Simulation summary

Crystal; Space group; Method; Remark; Largest atomic moment [μB]; Magnetisation [T]; Size of the spin polarisation at Fermi level [%]; Lead of parallel spins over the best other order [meV per magnetic atom]
Mn2FeGa2Al; P4/nmm; r2SCAN; the magnetic order is undecided; 3.41; 0.00; 0.00; -36